Simulation summary

Q: What does r²SCAN+D3(BJ) give for a neutral calcium vacancy (V_Ca) (12-fold site) in Ca3Li4Si2N6 [C2/m] (30-atom supercell)?
A: The net spin moment of the cell is 2 μB and the largest spin moment on one atom is 0.192 μB.

Q: What does PBEsol give for phosphorus replacing sulfur (P_S) (site 2 of 7) in CdAg4Ge2S7 [Cc] (1/14 substitution) (remark: doubtful: the moment doesn't fit the electron count, so bands are partly filled on this k-mesh)?
A: The net spin moment of the cell is 0.556 μB and the largest spin moment on one atom is 0.123 μB.

Task: estimate the GAM result for cadmium replacing aluminum (Cd_Al) in AlBiO3 [P4mm] (1/8 substitution) (remark: doubtful: the moment doesn't fit the electron count, so bands are partly filled on this k-mesh).
Answer: net spin moment of the cell 0.590 μB and largest spin moment on one atom 0.054 μB

Q: What does PBEsol+U give for manganese replacing aluminum (Mn_Al) (site 1 of 2) in Al4SrO7 [C2/c] (1/8 substitution)?
A: The net spin moment of the cell is 4 μB and the largest spin moment on one atom is 3.802 μB.